Simulation summary

With r2SCAN, we obtain for Ti3MoN4 (space group I4/mmm) a calculated band gap of 0.0 eV.

With r2SCAN+rVV10, we obtain for Tl4Ti3S14 (space group C2/c) a net magnetic moment of 0.0 μB per atom.